DFT results

Task: estimate the DFT (LDA) result for AuMn2Ni (space group P4/mmm, #123).
Answer: calculated E_gap 0.00 eV